DFT results

Q: What does r2SCAN give for calcium hexafluoroplumbate(IV) (No. 148)?
A: The electron effective mass is 0.67 m_e.

Q: What does r2SCAN give for Mg4S2SeTe (No. 99)?
A: The electron effective mass is 0.34 m_e.

Q: What does rVV10 give for MgThI6 (No. 162) (remark: doubtful)?
A: The electron effective mass is 1.07 m_e.

Task: estimate the r2SCAN+D3(BJ)-ATM result for NbV3O10 (No. 6) (remark: doubtful).
Answer: electron effective mass 1.80 m_e

Q: What does r2SCAN+D3(BJ) give for Al2InGaTe2SeS (No. 8) (remark: doubtful)?
A: The electron effective mass is 0.41 m_e.

Task: estimate the LDA result for Li4OBrI (No. 107).
Answer: electron effective mass 0.81 m_e

Task: estimate the r2SCAN result for CsCd4P3 (P4/mmm).
Answer: electron effective mass 0.26 m_e

Task: estimate the WC result for CaSnTi2O6 (No. 38) (remark: doubtful).
Answer: electron effective mass 1.10 m_e

Task: estimate the HSE06 result for BaSrHgAs2 (No. 36).
Answer: electron effective mass 0.12 m_e

Task: estimate the LDA result for Rb2MgCl2Br2 (No. 139).
Answer: electron effective mass 0.36 m_e

Q: What does HSE06 give for LaGaIn2O6 (No. 148)?
A: The electron effective mass is 0.37 m_e.

Q: What does WC give for K2ThSnSe4 (No. 10)?
A: The electron effective mass is 0.86 m_e.

Q: What does HISS give for CsKCd2AsP (No. 12)?
A: The electron effective mass is 0.10 m_e.

Q: What does TASK give for Na2SrPbI6 (No. 146)?
A: The electron effective mass is 1.93 m_e.

Task: estimate the r2SCAN+D3(BJ) result for GaAl3As2PSb (Cm).
Answer: electron effective mass 0.19 m_e

Task: estimate the HSE06+D3(BJ) result for Li2CS3 (P21/m).
Answer: electron effective mass 0.93 m_e

Task: estimate the AM05 result for Pb3Zr2HfO9 (No. 156).
Answer: electron effective mass 0.37 m_e

Q: What does optPBE-vdW give for SrCaMgTeO6 (No. 8)?
A: The electron effective mass is 0.50 m_e.

Task: estimate the r2SCAN result for AuScS2 (No. 166) (remark: doubtful).
Answer: electron effective mass 0.42 m_e

Q: What does PBEsol give for Ba2Ag5BiSe5S (Cm)?
A: The electron effective mass is 0.50 m_e.

Q: What does PBEsol give for CsFeF6 (No. 166) (remark: doubtful)?
A: The electron effective mass is 5.57 m_e.

Q: What does r2SCAN give for KAgCdSe2 (No. 13)?
A: The electron effective mass is 0.32 m_e.

Task: estimate the PBEsol+D3(BJ) result for Ag3In2GaO6 (No. 12).
Answer: electron effective mass 0.29 m_e

Q: What does PBEsol give for LiZrPdAl (F-43m)?
A: The electron effective mass is 1.06 m_e.